compound  symmetry  system  theory  remark  result
monoclinic diarsenic triselenide  -  Na interstitial  r2SCAN+rVV10  this charge state isn't settled  d_min(Na–As), q = -1 2.75 angstrom
gallium monoarsenide  -  Na on the Ga site  r²SCAN  -  d_min(Na–As), q = -1 2.60 angstrom; magnitude of the Na displacement from its lattice site for defect charge -1 0.67 angstrom; d_min(Na–As), q = -2 2.55 angstrom; magnitude of the Na displacement from its lattice site for defect charge -2 0.08 angstrom
In3AlAs4  P-43m  Na on In's site, an ordered alloy  HSE06  -  d_min(Na–As), q = 0 2.75 angstrom; magnitude of the Na displacement from its lattice site for defect charge 0 0.37 angstrom; d_min(Na–As), q = -1 2.71 angstrom; magnitude of the Na displacement from its lattice site for defect charge -1 0.34 angstrom